Computed values

r2SCAN run on Bi5SbTe2Se7, sheet finished: nearest-neighbor distance averaged over all atoms = 2.898 Å, thickness between the outermost atoms = 7.241 Å, length of lattice vector a = 4.192 Å, cell parameter along the b axis = 21.80 Å, mean bond length at the Te site for 3-fold coordination = 3.191 Å, mean bond length at the Se site for 3-fold coordination = 2.891 Å
PBEsol run on (112̄0) ordered Ga₀.₅Al₀.₅P₀.₅Sb₀.₅ surface (space group P3m1), film 6.1 angstroms in thickness finished: nearest-neighbor distance averaged over all atoms = 2.421 Å, height difference between the highest and lowest nuclei in the film = 4.896 Å, minimum distance between any two atoms = 2.322 Å
r2SCAN run on (001) InCl surface (space group Cmcm), film 6.8 angstroms in thickness finished: nearest-neighbor distance averaged over all atoms = 2.778 Å, height difference between the highest and lowest nuclei in the film = 4.207 Å, minimum distance between any two atoms = 2.676 Å
PBE run on GeSiCSn (space group P3m1), (11-20) surface, 7.5 Å film finished: nearest-neighbor distance averaged over all atoms = 2.059 Å, height difference between the highest and lowest nuclei in the film = 6.915 Å, minimum distance between any two atoms = 1.778 Å
r2SCAN+D3(BJ) run on Mo2S3Se (space group P21/m), sheet, 2 layers finished: nearest-neighbor distance averaged over all atoms = 2.419 Å, thickness between the outermost atoms = 9.568 Å, mean interlayer spacing ⟨d⟩ = 6.208 Å
PBE run on (112̄0) AlBAs₂ surface (space group R3m), film 3.7 angstroms in thickness finished: nearest-neighbor distance averaged over all atoms = 2.110 Å, height difference between the highest and lowest nuclei in the film = 2.687 Å, minimum distance between any two atoms = 1.988 Å
PBEsol run on (100) PdSeS surface (space group Pca2₁), film 8.5 angstroms in thickness finished: nearest-neighbor distance averaged over all atoms = 2.274 Å, height difference between the highest and lowest nuclei in the film = 6.813 Å, minimum distance between any two atoms = 2.216 Å
LDA run on (112̄0) LuAuGe surface (space group P6₃mc), film 4.3 angstroms in thickness finished: nearest-neighbor distance averaged over all atoms = 2.712 Å, height difference between the highest and lowest nuclei in the film = 2.587 Å, minimum distance between any two atoms = 2.654 Å
PBEsol run on rock-salt CsCl (space group Fm-3m), (001) surface, 6.9 Å film (remark: doubtful) finished: nearest-neighbor distance averaged over all atoms = 3.371 Å, minimum distance between any two atoms = 3.371 Å
PBE run on SnO2, (001) film, about 8 Å thick, with V for the outermost Sn finished: nearest-neighbor distance averaged over all atoms = 1.919 Å, thickness between the outermost atoms = 6.261 Å, nearest-neighbour distance from a substitution site to the rest of the slab = 1.810 Å
PBEsol run on (001) C49 TiSi₂ surface, film 5.3 angstroms in thickness finished: nearest-neighbor distance averaged over all atoms = 2.482 Å, height difference between the highest and lowest nuclei in the film = 3.758 Å, minimum distance between any two atoms = 2.379 Å
PBEsol run on (100) CoCu surface (space group C2/m), film 4.0 angstroms in thickness finished: nearest-neighbor distance averaged over all atoms = 2.374 Å, height difference between the highest and lowest nuclei in the film = 2.119 Å, minimum distance between any two atoms = 2.290 Å